Simulation summary

At the LAK on r2SCAN geometries level, an O atom (bonded to 2 In and 1 Zn; 3.28 Å from the defect) at an O vacancy (charge +2; the missing O was bonded to 1 In, 1 Ga and 2 Zn; nearest metals Zn at 2.0 Å, Ga at 2.1 Å, In at 2.3 Å, Zn at 2.8 Å and Zn at 3.0 Å) in amorphous In-Ga-Zn-O (In:Ga:Zn = 5:1:6) (remark: such values missed their lab check; a learned potential made the glass) shows a ¹⁷O quadrupole coupling C_Q (eQV_zz/h) of 3.90 MHz. At the PBEsol (partly with r2SCAN force constants) + T-matrix and Boltzmann transport level, Ga-site Sn in indium gallium zinc oxide (ZnInGaO4) (space group R3m) (ordered structure, +1 charge state, defect concentration 1×10²⁰ cm⁻³, electron-phonon scattering neglected) (remark: the same calculation in r2SCAN missed its lab check on dopants that give free carriers; the real, disordered material conducts heat much less well) shows an average inverse relaxation time for phonon-defect scattering at 0.5 THz (mass term only) of 0.0031 ns⁻¹, an average inverse relaxation time for phonon-defect scattering at 1 THz (mass term only) of 0.051 ns⁻¹, an average inverse relaxation time for phonon-defect scattering at 1.5 THz (mass term only) of 0.30 ns⁻¹, an average inverse relaxation time for phonon-defect scattering at 2 THz (mass term only) of 1.0 ns⁻¹, an average inverse relaxation time for phonon-defect scattering at 3 THz (mass term only) of 2.9 ns⁻¹ and an average inverse relaxation time for phonon-defect scattering at 4 THz (mass term only) of 25 ns⁻¹. According to harmonic transition-state theory on rev-vdW-DF2, the conversion of TaNF3* + H* to TaNF2* + HF* on the N termination of ε-TaN(10-11) (remark: this method missed its lab check on barriers; freeing the products takes more than this barrier; probably too high; only an estimate, as no saddle converged; a reactant or product has no intact minimum) has a common logarithm of the rate constant of the forward reaction in s⁻¹ per site, at 200 °C and unit coverages of -11.6, a common logarithm of the rate constant of the forward reaction in s⁻¹ per site, at 300 °C and unit coverages of -7.1 and a common logarithm of the rate constant of the forward reaction in s⁻¹ per site, at 400 °C and unit coverages of -3.9. According to r2SCAN on r2SCAN+rVV10 geometries, a C atom (bonded to 2 O and C, and to O of the surface) of intact adsorbed CF3COOH on hydroxylated monoclinic HfO2(-111) surface (2.3 terminal OH/nm², 2.3 bridging OH/nm²) (adsorbed at a surface density of 0.76 × 10¹⁴ per cm²) (remark: at best metastable, as a reacted form is lower; a bond of the surface opens) has an initial-state Bader charge of C (no core hole) of 1.74 e, a Bader charge on core-ionised C, counting the hole's positive charge of 0.54 e and a number of electrons gained by the adsorbate on core-hole formation from Bader analysis, which overestimates the charge transfer of 0.69. According to r2SCAN+rVV10, the reaction EtOH → OEt* + H* (by O-H scission; EtOH = ethanol) on Cu(111) (clean surface) (0.88 nm² supercell) has a q_Bader of the reacting Cu atom at the transition state of 0.18 e, a q_Bader of the reacting O atom at the transition state of -1.08 e and a q_Bader of the reacting H atom at the transition state of 0.10 e. According to rev-vdW-DF2//r2SCAN+rVV10, TaBr5 adsorbed on α-cristobalite SiO2(101) with 4.9 single silanols per nm² (coverage 0.61 per nm², intact) (remark: the same calculation in r2SCAN+rVV10 missed its lab check) has an E_ads (negative for stable adsorption) of -0.88 eV. According to harmonic transition-state theory on r2SCAN+rVV10//rev-vdW-DF2, the reaction Al(CH3CH(CH2)CH3)(N(CH3)2)* → Al(N(CH3)2)* + CH3CH(CH2)CH3* on Al-terminated γ-TiAl(110) (remark: the same calculation in rev-vdW-DF2 missed its lab check on barriers; the slab's lower magnetic state isn't used) has a log10 k_f(200 °C) in s⁻¹ of 3.1, a log10 k_f(300 °C) in s⁻¹ of 4.9, a log10 k_f(400 °C) in s⁻¹ of 6.2 and a base-10 logarithm of the per-site reverse rate constant in s⁻¹ at 300 °C and unit coverages of 13.1. According to PBEsol, zirconium diboride (ZrB2) (space group P6/mmm) (structure type AlB2, shear plane (11-22), shear direction [11-2-3], other σ_ij = 0) (remark: not checked against measurements; in r2SCAN an instability sets in before the peak) has a shear strain (engineering) at peak stress of 35 %. At the HSE06 ΔSCF level, a Si atom (bonded to 4 Si at 2.32 to 2.37 Å; 3.2 Å from the defect's centre; 7.9 Å into the Si from the interface) at interstitial H (charge +1; 8.3 Å into the Si from the interface) in a stack of Si3N4 film on the Si(001) substrate (remark: atoms' shifts narrowly missed their lab check; one small model of the interface; the frozen core made Si's shifts 12% too large in test molecules) shows a Si 2p core-level shift relative to the same atom in the defect-free structure of 0.44 eV. According to HSE06, O on an inner site of N in free-standing monolayer MoSi2N4 (remark: depends on the cell's size; the carrier is lower when delocalised; such values missed their lab check) has a trap level E_t − E_v (-1/0) of 2.69 eV, a trap depth E_c − E_t (-1/0) of -0.41 eV and a Fermi-level position of the 0/-1 charge-state transition, with the vacuum level as zero of -3.10 eV. At the optB88-vdW//r2SCAN+rVV10 level, the reaction Ti(NMe2)4 → Ti(NMe2)3* + NMe2* (Ti(NMe2)4 = tetrakis(dimethylamido)titanium) at a full inhibitor layer of acetylacetone (enol) (bound by Hacac → C5H7O2* + ½ H2; 2.5 per nm²), less one molecule per cell, on Ru(0001) (clean surface) (1.57 nm² supercell) (remark: not checked against measurements; from a constrained structure, not a true saddle; the inhibitors move aside, over an unknown barrier) shows a transition-state energy referenced to the reactants at infinite separation of 0.94 eV, a surface reaction barrier starting from the adsorbed state of 2.01 eV and a shift of the transition-state energy by the inhibitor, inhibited less uninhibited surface, each at its best site of 3.22 eV. According to r2SCAN + a Boltzmann size-effect model, alpha-tungsten disilicide ((101)-oriented single crystal, current direction [010], completely diffuse boundary scattering at the surfaces) (remark: not checked against measurements; its bulk resistivity comes from a calculation that missed its lab check) has a resistivity of a 5 nm wide square wire at 295 K of 93.0 micro-ohm cm, a resistivity of a 10 nm wide square wire at 295 K of 55.1 micro-ohm cm and a resistivity of a 20 nm wide square wire at 295 K of 34.8 micro-ohm cm. According to RPBE//rev-vdW-DF2, Ir(CH3)(CO)3 adsorbed on IrAl(110) exposing both Al and Ir atoms (remark: the same calculation in rev-vdW-DF2 missed its lab check; some starts fell apart, so it may be short-lived) has a ΔE_form (ref. Ir(s), CH4(g), H2O(g), H2(g)) of 5.55 eV. According to HSE06 on r2SCAN geometries, an O atom (bonded to 2 In and 2 Ga; 3.49 Å from the defect) at interstitial H (charge -1; as a hydroxyl; nearest metals Ga at 2.5 Å, In at 2.6 Å, Ga at 2.7 Å, In at 2.7 Å and In at 3.5 Å) in amorphous In-Ga-O with In:Ga = 1:2 (remark: such values missed their lab check; a learned potential made the glass; metals trap two of the electrons, and in HSE06 such forms are almost never as stable as charge +1; includes a lasting rearrangement of the glass) has a ¹⁷O quadrupole coupling C_Q (eQV_zz/h) of -2.16 MHz. According to RPBE//rev-vdW-DF2, H2(ads) + Cl(ads) → HCl(ads) + H(ads) on Si-terminated CoSi2(111) (remark: not checked against measurements) has a ΔE_r (each adsorbed species calculated separately) of 0.26 eV. According to r2SCAN, an unsupported (111) film with a thickness of 0.46 nm, made of intermetallic Mo3Al (space group Pm-3n) (conduction along [10-1] at 300 K, 7 layers of atoms, each face ending in aluminum) (remark: not checked against measurements) has a ballistic conductance divided by width (G_b/W) of 2.40 G₀/nm, a ballistic conductance normalised to cross-sectional area of 0.400 ×10¹⁵ S/m², a (G_bal/A)/(G_bal/A)_bulk of 0.805 and a σ/σ_bulk (same constant τ) of 0.314. According to r2SCAN+rVV10, a Hf monomer on Mo(110) has a minimum adatom–Mo distance at the TS of the lowest-barrier hop of 2.54 Å, a perpendicular height at the transition state for the most favourable hop, referenced to the clean surface's highest atom of 2.05 Å, a Bader charge at the saddle point for the most favorable hop of 0.71 e and an unsigned Hirshfeld spin moment of the adatom in the transition state for the easiest hop of 0.00 μB. According to scalar-relativistic CCSD(T), an isolated pair of neutral Zn and Cs atoms (lowest electronic state found, head-on collision, by centre-of-mass energy) (remark: not checked against measurements) has an apsis of the collision at 1000 eV of 0.651 Å and an apsis of the collision at 3000 eV of 0.4628 Å. At the scalar-relativistic CCSD(T) level, the O–Mo pair (neutral atoms, isolated) (lowest state found, head-on (180° c.m. scattering), c.m. energies) (remark: not checked against measurements) shows an apsis of the collision at 1 eV of 1.298 Å, an apsis of the collision at 3 eV of 1.260 Å, an apsis of the collision at 10 eV of 1.167 Å, an apsis of the collision at 30 eV of 1.022 Å, an apsis of the collision at 100 eV of 0.827 Å and an apsis of the collision at 300 eV of 0.643 Å. At the r2SCAN level, an O atom (bonded to 1 In, 1 Ga and 1 Zn; 3.13 Å from the defect) at interstitial H (charge +1; as a hydroxyl; nearest metals Ga at 2.4 Å, In at 2.7 Å, In at 2.7 Å, Ga at 2.9 Å and Ga at 3.1 Å) in amorphous In-Ga-Zn oxide (In:Ga:Zn = 4:1:1) (remark: not checked against measurements; a learned potential made the glass; without the cell's charged background, about 0.2 eV higher per unit of positive charge; with the core hole its sign may differ) shows an O 1s XPS binding energy shift (initial-state approximation) referenced to the mean of all O sites in the defect-free film of 0.34 eV and an initial-state O 1s core-level shift (CLS) from the same atom's binding energy in the pristine structure of 0.05 eV. According to B2GP-PLYP-D3(BJ)//ωB97X-D3(BJ), gaseous Pd(acac)⁺ (singlet, cation of: (acetylacetonato)palladium) has a triplet energy relative to the singlet (without ZPE) of 0.45 eV. At the harmonic transition-state theory on RPBE//rev-vdW-DF2 level, surface decomposition of SiH3I* to SiH2I* + H* on the Si termination of TaSi2(10-12) (remark: it probably has a faster way to split; the saddle is mainly another motion than the bond's breaking) shows a base-10 logarithm of the per-site reverse rate constant in s⁻¹ at 300 °C and unit coverages of 6.0 and a log10 of the reactive sticking probability at 300 °C of -6.0. According to harmonic transition-state theory on RPBE//rev-vdW-DF2, TiF4* + H* → TiF3* + HF* on the Si-terminated C49-TiSi2(021) surface (lattice parameters a < c < b) (remark: the surface itself rearranges; only an estimate, as no saddle converged) has a base-10 logarithm of the per-site reverse rate constant in s⁻¹ at 300 °C and unit coverages of 7.1. At the PBEsol level, molybdenum disilicide (MoSi2) (space group I4/mmm) (C11b crystal held at P = −2 GPa (hydrostatic tension) and sheared along [1-11] on (110), stress and strain given as increments from the hydrostatic state, all other stress increments relaxed to zero) shows a τ_true at shear strain γ = 1.4% of 2.57 GPa, a τ_true at shear strain γ = 3.5% of 6.39 GPa, a τ_true at shear strain γ = 7% of 12.4 GPa, a τ_true at shear strain γ = 10.5% of 17.8 GPa, a τ_true at shear strain γ = 14% of 22.2 GPa and a τ_true at shear strain γ = 17.5% of 25.6 GPa. According to r2SCAN+rVV10, the 180° polarization domain wall on (10-10) in wurtzite-structure AlN (IDB* in the zigzag configuration) (remark: not checked against measurements) has a domain wall energy of 256.8 mJ/m², a Peierls barrier of the domain wall per unit area of 535.9 mJ/m², a critical field for barrierless motion of the entire domain wall at 0 K of 29 MV/cm and a polarisation change across the domain wall of 269.7 μC cm⁻². At the harmonic transition-state theory on r2SCAN+rVV10//rev-vdW-DF2 level, SiClI* → SiCl* + I* on Ni/Si-terminated NiSi(111) (remark: the same calculation in rev-vdW-DF2 missed its lab check on barriers; the surface itself rearranges; a bond is so stretched that an adsorbate may be little more than its pieces; the saddle has no imaginary mode on a rigid slab; the barrier may be too low, as DFT didn't follow the whole path) shows a log10 k_f(200 °C) in s⁻¹ of 12.0, a log10 k_f(300 °C) in s⁻¹ of 12.0 and a log10 k_f(400 °C) in s⁻¹ of 12.1. According to DD-PBE0, one N atom replacing one O atom in amorphous In-Ga-Zn oxide (In:Ga:Zn atomic ratio 2:2:1) (O site, originally CN = 3 with r(O–In) = 2.04, 2.06, 2.07 Å) (remark: a learned potential made the glass; not checked against measurements, and a related check on crystals missed; a single hole may be bound too weakly; one site in one model) has a trap depth E_c − E_t (0/+1) of 1.45 eV, a trap depth E_c − E_t (-1/0) of 1.50 eV, a trap level E_t − E_v (0/+1) of 1.91 eV and a trap level E_t − E_v (-1/0) of 1.86 eV. At the ωB97M-V/SMD//B3LYP-D4 level, the aqueous cleavage of the Si-N bond of Si(OH)3-NH2 (a cluster model of silicon nitride) by OH⁻ with N(CH3)4⁺ (3 further explicit waters, etchant at 1 mol/L, its parts already together, associative path) (remark: this method missed its lab check) shows an electronic energy of the entrance-channel complex relative to the separated-reactant asymptote of -80.3 kJ mol⁻¹, a relative electronic energy of TS1 (Si–O bond forming, separated reactants = 0) of -34.7 kJ mol⁻¹, a relative electronic energy of the first intermediate (adduct, separated reactants = 0) of -70.0 kJ mol⁻¹, a ΔE_elec of the H-transfer transition state TS2 vs. separated reactants of -50.1 kJ mol⁻¹, a ΔE_elec of INT2 (adduct) vs. separated reactants of -86.4 kJ mol⁻¹ and an electronic energy of TS3 (H transfer) relative to the separated reactants of -78.7 kJ mol⁻¹. According to DLPNO-CCSD(T)/CBS//B3LYP-D4 plus ωB97M-V/SMD solvation, the solution-phase reaction HCl + In(OH)2(OGa(OH)2(H2O))(H2O) → GaCl(OH)2(H2O) + In(OH)3(H2O) (H2O solvent) (in pure water, 1 M undissociated molecules, continuum solvation only) (remark: checked against only a few measurements) has a Δ_rG(25 °C) of -32.7 kJ mol⁻¹. According to transition-state theory on r2SCAN+rVV10, trimethoxy(propyl)silane adsorbed on Pt(111) (clean surface) (1.07 nm² supercell, gas pressure 10 Pa) (remark: its electronic state is in doubt) has a log₁₀ of the equilibrium fractional surface coverage of the undissociated molecule at 250 °C, reactions excluded of -1.7. At the scalar-relativistic LDA level, the Lu–W pair (neutral atoms, isolated) (lowest state found, head-on (180° c.m. scattering), c.m. energies) (remark: not checked against measurements; lacks spin-orbit coupling, which matters here) shows an apsis of the collision at 1 eV of 1.795 Å, an apsis of the collision at 3 eV of 1.727 Å, an apsis of the collision at 10 eV of 1.590 Å, an apsis of the collision at 30 eV of 1.410 Å and an apsis of the collision at 100 eV of 1.180 Å. According to DD-PBE0 on r2SCAN+rVV10 geometries, perovskite CaTiO3:Mg (1 Mg_Ca per 8 f.u.) (stress-free, space group Pm) (remark: not checked against measurements) has a calculated E_gap of 3.90 eV.